Computed values

| Compound | System | Functional | Remark | Result |
|---|---|---|---|---|
| the reaction CH3C(C)CCH3* → CH3C(C)CCH2* + H* on Ru(0001) | - | harmonic transition-state theory on r2SCAN+rVV10//rev-vdW-DF2 | the same calculation in rev-vdW-DF2 missed its lab check on barriers | lg(k_fwd/s⁻¹) at 200 °C 10.2; lg(k_fwd/s⁻¹) at 300 °C 10.7; lg(k_fwd/s⁻¹) at 400 °C 11.1; log10(k_rev/s⁻¹) at 300 °C, per site at unit coverages 7.1 |
| decomposition step of surface-bound cyclic C(CH2)CHCHCHCH to cyclic C(CH)CHCHCHCH plus adsorbed H on Ir(111) | - | harmonic transition-state theory on rev-vdW-DF2 | this method missed its lab check on barriers | lg(k_fwd/s⁻¹) at 200 °C 2.6; lg(k_fwd/s⁻¹) at 300 °C 4.5; lg(k_fwd/s⁻¹) at 400 °C 5.7; log10(k_rev/s⁻¹) at 300 °C, per site at unit coverages 8.6; log10 of the reactive sticking probability at 300 °C 0.0 |
| the reaction (CH3)3CN* + O* → CH3C(CH2)(CH3)N* + OH* on Mo(111) | - | harmonic transition-state theory on optB88-vdW//rev-vdW-DF2 | the same calculation in rev-vdW-DF2 missed its lab check on barriers | log10 of the forward rate constant in site⁻¹ s⁻¹ at 200 °C and unit coverages 2.5; log10 of the forward rate constant in site⁻¹ s⁻¹ at 300 °C and unit coverages 4.2; log10 of the forward rate constant in site⁻¹ s⁻¹ at 400 °C and unit coverages 5.4; log10(k_rev/s⁻¹) at 300 °C, per site at unit coverages 8.0 |
| elementary step RhCl(PF3)2* → RhCl(PF3)* + PF3* on Rh(111) at an Cl precoverage of 6.4 nm⁻² | surface cell area 1.57 nm² | harmonic transition-state theory on rev-vdW-DF2 | this method missed its lab check on clean surfaces' barriers; the saddle has no imaginary mode on a rigid slab; the saddle is mainly another motion than the bond's breaking; may be too fast, as any rise to the separated fragments isn't counted | lg(k_fwd/s⁻¹) at 200 °C -0.2; lg(k_fwd/s⁻¹) at 300 °C 2.1; lg(k_fwd/s⁻¹) at 400 °C 3.8 |